Calculated properties

formula; space group; system; method; remark; surface energy [J/m²]
ScAgZnAl; F-43m; (110) surface, 4.5 Å film; DFT-HSE06; doubtful: it includes the strain energy of another functional's geometry; 1.18
rhombohedral Cd3Zn2SSe4(11-20); R3m, #160; 8.3 Å thick film; DFT-PBEsol; -; 0.34
trigonal Al4P2AsSb(11-20); P3m1, #156; 10.0 Å thick film; BEEF-vdW; doubtful: it includes the strain energy of another functional's geometry; 0.62
ZrZn3; P63/mmc; (0001) surface, 10.8 Å film; HISS; doubtful: it includes the strain energy of another functional's geometry; 1.58
monoclinic CuAlSSe(010); Cc, #9; 3.8 Å thick film; DFT-HSE06; -; 0.40
hexagonal YAuSi(11-20); P-6m2, #187; 4.3 Å thick film; DFT (LDA); doubtful: it includes the strain energy of another functional's geometry; 1.64
orthorhombic Mg3Zn2(100); Immm, #71; 4.4 Å thick film; HSE03; doubtful: it includes the strain energy of another functional's geometry; 0.76
orthorhombic SnSiO4(010); Cmmm, #65; 9.7 Å thick film; MACE-MPA-0 (machine-learned potential); -; 1.19
orthorhombic Zr3CoSi2(100); Pnma, #62; 10.5 Å thick film; DFT-HSE06; doubtful: it includes the strain energy of another functional's geometry; 1.90
monoclinic Au6Ag2In(010); C2/m, #12; 4.2 Å thick film; DFT-r2SCAN; -; 0.94
tetragonal TaRhAl2(110); P4/mmm, #123; 12.4 Å thick film; DFT-HSE06; doubtful: it includes the strain energy of another functional's geometry; 2.20
cubic Y3Al(111); Pm-3m, #221; 10.9 Å thick film; HSE12s; doubtful: it includes the strain energy of another functional's geometry; 1.01
tetragonal LaIr2GeSi(100); I4mm, #107; 12.4 Å thick film; DFT-HSE06; doubtful: it includes the strain energy of another functional's geometry; 1.74
orthorhombic Li5ReN4(010); Pmmn, #59; 6.7 Å thick film; MS-PBEl; doubtful: it includes the strain energy of another functional's geometry; 0.89
rhombohedral MgHgZn2S4(11-20); R3m, #160; 5.9 Å thick film; PET-OMat-S (machine-learned potential); -; 0.34
orthorhombic Nb3As2P(010); Imm2, #44; 15.2 Å thick film; MACE-MPA-0 (machine-learned potential); -; 2.26